First-principles data

| Compound | Theory | Remark | Result |
|---|---|---|---|
| AlGaN2(0001) covered by YNi3 | r²SCAN | - | energy per unit interface area 0.91 J/m2 |
| monolayer ZrSeS stacked on monolayer W0.75Mo0.25Se2 | r2SCAN+rVV10 with HSE06 band edges | this method failed a lab check: barrier for holes | valence band lineup (W0.75Mo0.25Se2 measured from ZrSeS) 0.851 eV |